Relaxed structures from a DFT study of Ge on Ga's site at the Ga core of the perfect 60° dislocation in GaAs (F-43m)

They can include metastable forms and reference structures, such as a clean host or a free molecule. Learned potentials proposed many of the starting structures, and made any amorphous part.

The defect in the dipole's cell (As288Ga287Ge, charge +1), relaxed in r2SCAN:
576
Lattice="18.9511 -19.7375 -0.8986 22.6495 19.7375 0.508 0 0 16.0337" pbc="T T T"
As 24.826 -0.431 -0.227
As 23.02 -3.702 0.015
Ga 18.335 -2.881 -0.001
Ga 25.328 -2.864 0.017
As 16.098 -3.749 0.086
As 20.646 -16.863 0.212
Ga 23.023 -16.026 0.204
As 23.189 -13.549 0.235
Ga 25.557 -12.766 0.25
As 25.601 -10.273 0.229
Ga 20.904 -9.433 0.24
As 20.879 -6.982 0.174
As 27.963 -6.917 0.209
Ga 16.257 -6.185 0.234
Ga 23.188 -6.16 0.15
As 30.34 -3.432 0.189
Ga 16.123 -16.04 0.271
As 16.274 -13.584 0.33
Ga 18.575 -12.748 0.274
As 18.618 -10.29 0.277
Ga 27.956 -9.435 0.268
Ga 30.307 -5.988 0.273
Ga 14.072 -9.477 0.388
As 14.008 -7.056 0.392
Ga 11.641 -3.016 0.42
As 11.136 -0.641 0.386
As 11.789 -10.288 0.51
Ga 32.881 -2.737 0.495
Ga 9.472 -6.368 0.623
As 7.16 -7.049 0.727
As 9.469 -3.986 0.747
As 40.427 -0.439 0.665
As 33.504 -0.316 0.739
Ga 35.915 0.444 0.695
As 36.462 2.868 0.839
Ga 5.168 -2.858 0.878
Ga 1.198 0.435 1.049
Ga 32.141 3.972 1.009
Ga 34.446 7.045 0.962
As 5.708 -0.441 1.076
Ga 8.133 0.33 1.069
As 8.822 2.743 1.14
As 29.905 3.112 1.144
As 32.134 6.36 1.061
Ga 27.564 7.076 1.241
Ga 29.815 10.282 1.165
Ga 11.358 3.45 1.264
As 11.316 6.003 1.25
Ga 13.653 6.923 1.327
As 13.658 9.445 1.276
As 27.524 9.495 1.258
Ga 16.004 10.271 1.349
Ga 25.331 13.586 1.341
Ga 25.447 3.744 1.413
As 18.406 6.152 1.408
As 25.316 6.188 1.354
Ga 20.713 6.981 1.404
As 20.67 9.442 1.377
Ga 22.975 10.279 1.352
As 23.028 12.736 1.381
As 16.065 12.759 1.355
Ga 18.426 13.555 1.398
As 25.502 16.039 1.421
As 14.445 -0.542 1.543
As 16.254 2.834 1.461
As 23.213 2.861 1.505
Ga 18.556 3.687 1.491
As 18.622 16.019 1.459
Ga 20.996 16.86 1.467
Ga 16.674 0.386 1.666
Ga 23.622 0.424 1.734
As 21.366 -0.437 1.751
As 28.277 -0.355 1.775
As 19.521 -3.711 2.026
Ga 21.796 -2.875 1.989
As 26.609 -3.652 2.065
Ga 14.929 -2.924 2.073
Ga 28.955 -2.766 2.122
Ga 30.272 0.907 2.067
Ga 19.536 -16.029 2.224
Ga 22.036 -12.735 2.243
As 22.096 -10.267 2.225
Ga 24.425 -9.446 2.226
As 17.419 -7.01 2.23
As 24.393 -6.972 2.165
Ga 19.692 -6.161 2.169
Ga 26.722 -6.13 2.188
As 17.201 -16.886 2.261
As 19.71 -13.567 2.266
Ga 15.179 -12.73 2.349
As 29.115 -10.316 2.292
Ga 17.475 -9.454 2.285
As 31.478 -6.886 2.308
As 15.197 -10.295 2.377
Ga 12.866 -6.261 2.415
As 12.748 -3.85 2.401
Ga 10.641 -9.519 2.539
Ga 33.857 -6.122 2.454
As 34.016 -3.637 2.506
As 10.612 -7.122 2.599
Ga 36.453 -2.864 2.57
As 36.971 -0.433 2.687
Ga 39.353 0.416 2.678
Ga 6.073 -6.207 2.756
Ga 8.459 -3.094 2.794
Ga 32.573 0.732 2.787
As 6.157 -3.775 2.857
Ga 35.464 3.789 2.864
As 35.54 6.211 2.945
As 2.27 -0.417 3.047
As 33.173 3.087 2.982
As 9.047 -0.727 3.096
Ga 4.646 0.437 3.076
As 5.203 2.869 3.106
Ga 7.652 3.621 3.137
Ga 30.998 7.117 3.089
As 30.967 9.518 3.146
Ga 28.763 3.906 3.165
As 7.758 6.115 3.162
As 28.72 6.312 3.228
Ga 10.14 6.891 3.232
As 12.667 2.707 3.307
As 24.115 9.455 3.349
Ga 12.488 10.321 3.257
Ga 26.396 10.305 3.28
As 26.426 12.741 3.329
Ga 13.143 0.236 3.424
As 26.6 2.915 3.423
Ga 14.988 3.636 3.422
As 14.879 6.122 3.355
As 21.884 6.16 3.413
Ga 17.207 6.966 3.398
Ga 24.163 7.007 3.362
As 17.18 9.443 3.362
Ga 19.51 10.262 3.381
As 19.572 12.727 3.399
Ga 21.901 13.561 3.395
Ga 24.431 16.886 3.441
As 19.767 2.859 3.521
Ga 22.041 3.705 3.493
As 22.096 16.02 3.461
As 17.899 -0.442 3.72
Ga 20.159 0.415 3.713
Ga 27.047 0.501 3.726
As 24.826 -0.43 3.781
As 23.019 -3.703 4.021
Ga 18.333 -2.873 4.006
Ga 25.326 -2.864 4.024
As 16.099 -3.75 4.094
As 20.646 -16.862 4.219
Ga 23.023 -16.026 4.216
As 23.189 -13.556 4.245
As 25.606 -10.272 4.239
Ga 20.923 -9.446 4.231
As 20.877 -6.987 4.172
As 27.961 -6.917 4.215
Ga 16.261 -6.188 4.232
Ga 23.182 -6.163 4.15
As 30.34 -3.433 4.198
Ga 16.123 -16.039 4.278
As 16.275 -13.583 4.336
Ga 25.554 -12.764 4.26
Ga 18.576 -12.743 4.275
As 18.624 -10.286 4.275
Ga 27.955 -9.436 4.279
Ga 30.305 -5.988 4.281
Ga 14.065 -9.477 4.396
As 14.009 -7.056 4.4
Ga 11.642 -3.016 4.427
As 11.137 -0.642 4.394
As 11.784 -10.288 4.521
Ga 32.881 -2.737 4.503
Ga 9.473 -6.368 4.631
As 7.161 -7.049 4.735
As 40.427 -0.439 4.673
As 33.504 -0.316 4.747
Ga 35.915 0.443 4.703
As 9.47 -3.986 4.755
As 36.462 2.867 4.847
Ga 5.168 -2.855 4.886
Ga 32.14 3.971 5.018
Ga 34.444 7.044 4.971
As 5.707 -0.436 5.083
Ga 8.132 0.332 5.077
Ga 1.197 0.437 5.057
As 8.82 2.746 5.147
As 32.132 6.359 5.07
As 29.904 3.111 5.152
Ga 27.564 7.076 5.25
Ga 29.817 10.281 5.174
Ga 11.356 3.452 5.272
As 11.313 6.004 5.258
Ga 13.651 6.923 5.335
As 13.655 9.445 5.283
As 27.525 9.495 5.267
Ga 25.331 13.587 5.35
Ga 25.448 3.744 5.422
As 18.406 6.152 5.416
As 25.316 6.188 5.363
Ga 20.713 6.981 5.412
As 20.67 9.442 5.386
Ga 16.002 10.271 5.357
Ga 22.975 10.279 5.361
As 23.028 12.736 5.39
As 16.064 12.759 5.363
Ga 18.426 13.555 5.406
As 25.502 16.04 5.429
As 16.253 2.835 5.471
As 23.213 2.861 5.513
Ga 18.555 3.687 5.5
As 18.621 16.019 5.468
Ga 20.996 16.86 5.475
As 14.444 -0.541 5.551
Ga 16.673 0.388 5.676
Ga 23.622 0.424 5.741
As 21.366 -0.437 5.759
As 28.277 -0.356 5.783
As 19.521 -3.71 6.032
Ga 21.796 -2.875 5.993
As 26.608 -3.653 6.071
Ga 14.928 -2.924 6.079
Ga 28.954 -2.767 6.13
Ga 30.272 0.906 6.076
Ga 19.536 -16.029 6.23
Ga 22.036 -12.735 6.249
As 22.095 -10.268 6.241
Ga 24.425 -9.446 6.232
As 17.419 -7.01 6.234
As 24.393 -6.972 6.167
Ga 19.692 -6.161 6.159
Ga 26.722 -6.131 6.194
As 17.201 -16.886 6.268
As 19.71 -13.568 6.269
As 29.115 -10.317 6.303
Ga 17.475 -9.454 6.275
As 31.478 -6.886 6.315
Ga 15.179 -12.73 6.353
As 15.198 -10.295 6.383
Ga 12.866 -6.262 6.421
As 12.748 -3.85 6.41
Ga 33.857 -6.122 6.463
As 34.016 -3.637 6.514
Ga 10.642 -9.519 6.551
As 10.612 -7.122 6.608
Ga 36.453 -2.864 6.578
As 36.97 -0.433 6.696
Ga 39.352 0.416 6.687
Ga 6.073 -6.207 6.763
Ga 8.459 -3.094 6.801
Ga 32.573 0.731 6.795
As 6.157 -3.775 6.864
Ga 35.464 3.789 6.871
As 33.174 3.087 6.99
As 35.54 6.211 6.953
As 9.047 -0.727 7.103
As 2.27 -0.417 7.055
Ga 4.647 0.438 7.087
As 5.203 2.869 7.118
Ga 7.652 3.621 7.147
Ga 30.998 7.117 7.098
Ga 28.763 3.905 7.174
As 7.758 6.115 7.171
As 28.72 6.312 7.237
Ga 10.14 6.891 7.242
As 30.968 9.518 7.157
As 12.666 2.707 7.315
Ga 12.488 10.321 7.268
Ga 26.395 10.305 7.287
As 26.426 12.741 7.337
Ga 13.142 0.236 7.432
As 26.6 2.914 7.432
Ga 14.988 3.637 7.431
As 14.878 6.123 7.362
As 21.884 6.159 7.422
Ga 17.207 6.966 7.407
Ga 24.163 7.006 7.371
As 17.18 9.443 7.37
As 24.114 9.455 7.357
Ga 19.51 10.262 7.389
As 19.572 12.727 7.407
Ga 21.901 13.561 7.404
Ga 24.431 16.886 7.449
As 19.767 2.858 7.53
Ga 22.041 3.704 7.502
As 22.097 16.02 7.469
As 17.9 -0.446 7.729
Ga 20.159 0.413 7.721
Ga 27.047 0.5 7.734
As 24.826 -0.431 7.789
As 23.02 -3.702 8.027
Ga 18.334 -2.879 8.013
Ga 25.327 -2.864 8.03
As 16.098 -3.748 8.102
As 20.646 -16.863 8.226
Ga 23.023 -16.026 8.228
As 25.6 -10.274 8.25
Ga 20.903 -9.433 8.221
As 20.879 -6.982 8.171
As 27.963 -6.918 8.221
Ga 16.258 -6.185 8.231
Ga 23.188 -6.161 8.15
As 30.34 -3.433 8.206
Ga 16.123 -16.041 8.284
As 16.274 -13.584 8.342
As 23.189 -13.549 8.256
Ga 25.557 -12.766 8.271
Ga 18.574 -12.749 8.275
As 18.618 -10.29 8.273
Ga 27.955 -9.435 8.291
Ga 30.307 -5.988 8.289
Ga 14.074 -9.477 8.405
As 14.009 -7.056 8.408
Ga 11.641 -3.016 8.435
As 11.136 -0.641 8.402
As 11.791 -10.288 8.532
Ga 32.881 -2.738 8.512
Ga 9.472 -6.368 8.639
As 7.161 -7.049 8.743
As 40.427 -0.439 8.681
Ga 35.915 0.444 8.711
As 9.469 -3.986 8.763
As 33.503 -0.317 8.756
Ga 5.168 -2.858 8.893
As 36.462 2.868 8.855
Ga 32.141 3.971 9.026
Ga 34.446 7.044 8.979
As 5.708 -0.441 9.09
Ga 8.133 0.33 9.085
Ga 1.198 0.435 9.065
As 32.134 6.36 9.079
As 8.822 2.743 9.155
As 29.905 3.111 9.161
Ga 29.815 10.281 9.182
Ga 11.358 3.45 9.281
As 11.316 6.003 9.266
Ga 13.653 6.923 9.343
Ga 27.563 7.075 9.258
As 13.658 9.445 9.291
As 27.524 9.495 9.276
Ga 25.447 3.742 9.43
As 18.406 6.151 9.424
As 25.315 6.186 9.371
Ga 20.712 6.981 9.421
As 20.67 9.442 9.394
Ga 16.004 10.271 9.366
Ga 22.975 10.279 9.369
As 23.028 12.735 9.398
As 16.065 12.759 9.371
Ga 18.426 13.555 9.414
Ga 25.331 13.586 9.358
As 25.502 16.039 9.437
As 16.253 2.835 9.478
As 23.212 2.858 9.522
Ga 18.555 3.686 9.508
As 18.622 16.019 9.476
Ga 20.996 16.86 9.484
As 14.444 -0.541 9.559
Ga 16.673 0.387 9.684
Ga 23.621 0.421 9.75
As 21.364 -0.441 9.767
As 28.277 -0.356 9.792
As 19.523 -3.718 10.046
Ga 21.797 -2.879 9.999
Ga 19.682 -6.172 10.148
As 26.608 -3.652 10.08
Ga 14.927 -2.924 10.088
Ga 28.956 -2.766 10.139
Ga 30.272 0.907 10.086
Ga 19.536 -16.04 10.239
As 22.094 -10.271 10.241
As 17.41 -7.003 10.243
As 24.4 -6.967 10.171
Ga 26.733 -6.128 10.202
As 17.2 -16.886 10.276
As 19.705 -13.575 10.272
Ga 22.031 -12.766 10.271
As 29.122 -10.318 10.309
Ga 17.481 -9.44 10.262
Ga 24.451 -9.433 10.255
As 31.479 -6.885 10.324
Ga 15.183 -12.731 10.36
As 15.208 -10.296 10.4
Ga 12.865 -6.26 10.429
As 12.747 -3.849 10.418
Ga 33.858 -6.122 10.471
As 34.017 -3.637 10.523
Ga 10.64 -9.519 10.557
As 10.611 -7.121 10.616
Ga 36.454 -2.864 10.587
As 36.971 -0.433 10.704
Ga 39.352 0.415 10.695
Ga 6.072 -6.208 10.772
Ga 8.458 -3.095 10.81
Ga 32.574 0.732 10.804
As 6.157 -3.776 10.873
Ga 35.466 3.789 10.88
As 33.175 3.088 10.999
As 35.543 6.213 10.962
As 9.047 -0.727 11.111
As 2.271 -0.419 11.063
Ga 4.648 0.431 11.093
As 5.207 2.861 11.123
Ga 30.997 7.116 11.106
Ga 7.656 3.616 11.155
Ga 28.762 3.903 11.183
As 7.764 6.111 11.178
As 28.719 6.31 11.245
As 30.966 9.517 11.164
As 12.668 2.706 11.323
Ga 10.145 6.889 11.251
Ga 12.493 10.321 11.275
Ga 26.394 10.305 11.296
As 26.425 12.74 11.345
Ga 13.143 0.235 11.441
As 26.598 2.911 11.441
Ga 14.989 3.636 11.439
As 14.879 6.122 11.371
As 21.884 6.158 11.43
Ga 17.208 6.965 11.415
Ga 24.162 7.006 11.379
As 17.18 9.443 11.379
As 24.114 9.454 11.365
Ga 19.51 10.262 11.398
As 19.572 12.727 11.416
Ga 21.901 13.561 11.412
As 19.766 2.857 11.538
Ga 22.04 3.703 11.51
As 22.097 16.019 11.478
Ga 24.431 16.885 11.457
As 17.9 -0.446 11.736
Ga 20.159 0.411 11.73
Ga 27.044 0.495 11.743
As 24.822 -0.438 11.798
As 23.01 -3.714 12.038
Ga 18.332 -2.878 12.023
Ga 25.324 -2.873 12.041
As 16.097 -3.748 12.111
As 20.646 -16.866 12.236
Ga 23.026 -16.043 12.233
Ge 20.926 -9.45 12.248
As 20.88 -6.985 12.193
As 27.966 -6.917 12.232
Ga 16.255 -6.184 12.249
Ga 23.217 -6.173 12.168
As 30.342 -3.432 12.215
Ga 16.129 -16.037 12.294
As 23.2 -13.57 12.262
Ga 18.594 -12.77 12.291
Ga 25.566 -12.773 12.277
As 18.617 -10.282 12.288
As 25.621 -10.278 12.256
Ga 27.97 -9.434 12.296
Ga 30.31 -5.987 12.298
As 16.28 -13.574 12.353
Ga 14.067 -9.474 12.413
As 14.006 -7.055 12.417
Ga 11.641 -3.016 12.444
As 11.136 -0.641 12.411
As 11.787 -10.287 12.538
Ga 32.884 -2.736 12.52
Ga 9.472 -6.368 12.648
As 40.426 -0.44 12.69
Ga 35.918 0.445 12.72
As 7.16 -7.049 12.752
As 9.469 -3.986 12.772
As 33.507 -0.315 12.764
Ga 5.168 -2.858 12.902
As 36.466 2.871 12.864
Ga 32.141 3.972 13.035
Ga 34.446 7.045 12.987
As 5.708 -0.441 13.1
Ga 8.133 0.329 13.094
Ga 1.197 0.432 13.074
As 32.133 6.36 13.087
As 8.823 2.742 13.164
As 29.905 3.112 13.169
Ga 29.814 10.281 13.191
Ga 11.359 3.449 13.29
As 11.317 6.002 13.275
Ga 27.563 7.075 13.266
As 13.659 9.445 13.3
As 27.523 9.494 13.284
Ga 25.447 3.742 13.439
As 18.406 6.151 13.433
As 25.315 6.186 13.379
Ga 13.654 6.923 13.352
Ga 20.712 6.981 13.429
As 20.67 9.442 13.402
Ga 16.005 10.271 13.374
Ga 22.974 10.279 13.377
As 23.028 12.735 13.406
As 16.065 12.759 13.38
Ga 18.426 13.554 13.423
Ga 25.331 13.586 13.366
As 25.502 16.038 13.446
As 16.253 2.834 13.487
As 23.212 2.858 13.53
Ga 18.555 3.686 13.517
As 18.622 16.019 13.484
Ga 20.996 16.859 13.492
As 14.444 -0.542 13.568
Ga 16.674 0.386 13.693
As 21.365 -0.442 13.776
As 28.277 -0.356 13.8
Ga 23.621 0.421 13.759
As 19.525 -3.72 14.045
Ga 21.798 -2.879 14.016
As 26.608 -3.653 14.09
Ga 14.927 -2.924 14.099
Ga 28.956 -2.766 14.147
Ga 30.273 0.907 14.092
Ga 19.535 -16.04 14.249
Ga 24.451 -9.433 14.238
As 24.399 -6.967 14.196
Ga 19.682 -6.171 14.215
Ga 26.733 -6.128 14.214
As 17.199 -16.886 14.286
As 19.705 -13.575 14.296
Ga 22.031 -12.768 14.254
As 22.095 -10.272 14.259
As 29.122 -10.318 14.32
Ga 17.481 -9.44 14.33
As 17.409 -7.004 14.256
As 31.48 -6.885 14.333
Ga 15.183 -12.731 14.375
As 15.205 -10.295 14.395
Ga 12.865 -6.26 14.44
As 12.747 -3.849 14.427
Ga 33.858 -6.122 14.48
As 34.017 -3.637 14.531
Ga 10.639 -9.519 14.566
As 10.611 -7.121 14.625
Ga 36.454 -2.864 14.595
As 36.97 -0.432 14.713
Ga 39.352 0.415 14.704
Ga 6.072 -6.208 14.781
Ga 8.458 -3.095 14.819
Ga 32.574 0.732 14.812
As 6.157 -3.776 14.882
Ga 35.466 3.79 14.888
As 33.175 3.088 15.007
As 35.543 6.213 14.969
As 9.047 -0.727 15.121
As 2.271 -0.419 15.073
Ga 4.648 0.431 15.103
As 5.207 2.861 15.135
Ga 30.998 7.117 15.115
Ga 7.656 3.616 15.163
Ga 28.763 3.906 15.191
As 7.764 6.111 15.189
As 30.966 9.518 15.172
As 12.668 2.706 15.332
As 28.72 6.312 15.253
Ga 10.145 6.89 15.259
Ga 12.493 10.321 15.284
Ga 26.394 10.305 15.304
Ga 13.143 0.235 15.45
As 26.6 2.915 15.449
Ga 14.989 3.636 15.448
As 14.88 6.122 15.38
As 21.884 6.158 15.438
Ga 17.208 6.965 15.423
Ga 24.162 7.006 15.387
As 17.18 9.443 15.387
As 24.114 9.454 15.374
Ga 19.51 10.262 15.406
As 19.572 12.727 15.424
As 26.425 12.74 15.354
Ga 21.901 13.561 15.421
As 19.767 2.857 15.546
Ga 22.041 3.703 15.518
As 22.097 16.019 15.486
Ga 24.431 16.885 15.466
As 17.901 -0.448 15.743
Ga 20.159 0.412 15.739
Ga 27.047 0.5 15.752
